First-principles data

rev-vdW-DF2 gives the (001) surface of RhGe [Pnma] (9.7 Å film) a work function Φ of 4.72 eV.
PBEsol gives the (100) surface of NbW [Cmmm] (6.4 Å film) a work function Φ of 3.96 eV.
LAK gives the (001) surface of FeSi-type RuSi [P213] (9.4 Å film) a work function Φ of 4.55 eV.
PBE gives a (1 0 0)-oriented surface of orthorhombic Cu<sub>2</sub>GeSe<sub>3</sub> (slab thickness = 8.0 Å) (remark: doubtful) a work function Φ of 5.03 eV.
r²SCAN predicts that a (1 0 0)-oriented surface of TiSi [Cmmm, no. 65] (slab thickness = 3.6 Å) has a work function Φ of 3.76 eV.
LDA predicts that a (0 1 0)-oriented surface of Co<sub>3</sub>Al<sub>4</sub> [Cm, no. 8] (slab thickness = 6.8 Å) has a work function Φ of 4.13 eV.
r²SCAN predicts that a (0 0 1)-oriented surface of pyrite-type PdAs<sub>2</sub> (slab thickness = 12.2 Å) has a work function Φ of 5.15 eV.
PBE gives a (11-20)-oriented surface of MnVBi<sub>2</sub> [P-3m1, no. 164] (slab thickness = 6.3 Å) a work function Φ of 4.24 eV.
PBE gives the (10-10) surface of CrFeTe2 [P-3m1] (6.9 Å film) a work function Φ of 4.34 eV.
PBE+D3(BJ) gives a sheet of FeNbSe4 [Cm] (2 layers) (remark: doubtful) a work function Φ of 4.74 eV.
LDA gives a (10-10)-oriented surface of Fe2P-type Pd<sub>2</sub>Si (slab thickness = 11.1 Å) a work function Φ of 5.08 eV. Experiment gives Pd2Si (P-62m) a work function of 5.1 eV.
LDA predicts that a nanosheet of SnCuO<sub>2</sub> [P4mm, no. 99] (1L) (remark: doubtful) has a work function Φ of 5.38 eV.
LDA gives a nanosheet of ScVTe<sub>10</sub> [Amm2, no. 38] (2-layer slab) (remark: doubtful) a work function Φ of 4.92 eV.
PBEsol gives a (10-10) thin film of PtTe<sub>2</sub> (thickness ≈ 14 Å, S substituted for the outermost Te) a work function Φ of 5.49 eV.
revPBE+D3(BJ) predicts that the (001) surface of Cd [Fm-3m] (6.8 Å film) has a work function Φ of 3.81 eV. In the lab, Cd (P63/mmc) shows a work function of 4.22 eV (relatively uncertain, contact potential difference).
PBE+D3(BJ) predicts that a nanosheet of 3R-MoSSe (4-layer slab) (remark: doubtful) has a work function Φ of 3.61 eV.
LDA predicts that a (10-10)-oriented surface of Ru (slab thickness = 4.6 Å) has a work function Φ of 5.22 eV. When the (10-10) surface of Ru (P63/mmc) is measured, the work function is 4.6 eV (single crystal, (10-10) face, recommended from several methods).
PBEsol predicts that a (1 1 0)-oriented surface of Fe<sub>3</sub>Ni [Fm-3m, no. 225] (slab thickness = 4.0 Å) has a work function Φ of 4.83 eV.
LDA predicts that a (11-20)-oriented surface of RuCuAl<sub>4</sub> [R-3m, no. 166] (slab thickness = 6.1 Å) has a work function Φ of 4.58 eV.
r2SCAN+rVV10 predicts that a nanosheet of HfSeTe [Cm, no. 8] (2-layer slab) has a work function Φ of 4.91 eV.
PBE gives a (0001)-oriented surface of SnGe [R-3m, no. 166] (film thickness: 21.5 Å, termination: H) a work function Φ of 4.62 eV.
PBE gives a Cl-on-S substitution (next to 1 Ta and 2 W) in a sheet of TaWS<sub>4</sub> (Cl doping level: 12.5%) (remark: doubtful) a work function Φ of 5.64 eV.
PBEsol gives a (1 0 0)-oriented surface of PdSn [Pnma, no. 62] (slab thickness = 12.2 Å) a work function Φ of 4.45 eV.
LDA predicts that a (11-20)-oriented surface of AlIr [R-3m, no. 166] (slab thickness = 4.2 Å) has a work function Φ of 4.65 eV.
PBEsol gives the (010) surface of Fe3Co [Immm] (4.0 Å film) a work function Φ of 4.83 eV.
PBE predicts that a (1 0 0)-oriented surface of RuAl<sub>2</sub> [I4/mmm, no. 139] (slab thickness = 7.9 Å) has a work function Φ of 4.33 eV.
r²SCAN gives the (110) surface of L10 NiCu [P4/mmm] (13.8 Å film) a work function Φ of 4.88 eV.
PBE+D3 predicts that a (1 0 0)-oriented surface of tetragonal CsO<sub>2</sub> (slab thickness = 8.9 Å) has a work function Φ of 3.52 eV.
PBE predicts that a (0 1 0)-oriented surface of Nb<sub>2</sub>GeS [Imm2, no. 44] (slab thickness = 3.5 Å) has a work function Φ of 4.71 eV.
PBEsol gives a (11-20)-oriented surface of RhCo [P-6m2, no. 187] (slab thickness = 5.2 Å) a work function Φ of 4.68 eV.
HSEsol predicts that a (1 0 0)-oriented surface of Sc<sub>3</sub>In<sub>2</sub>N<sub>5</sub> [C2/m, no. 12] (slab thickness = 4.6 Å) has a work function Φ of 5.41 eV.
PBEsol gives the (001) surface of PtGa [P213] (7.5 Å film) a work function Φ of 4.74 eV.